DFT results

| Compound | Space group | Case | Method | Average strain perpendicular to the loading direction [%] |
|---|---|---|---|---|
| Bi3Ba6N2 | I4/mmm | +1% [110] uniaxial strain | r²SCAN | -0.251 |